PbNb2O6 (R3), -0.5% biaxial strain in the (0001) plane
functional: HSE06@PBE
calculated bandgap energy: 4.6 eV

MnGe3S2Se2 (Imm2)
functional: GGA-PBE
average volume per atom: 21 Å³ per atom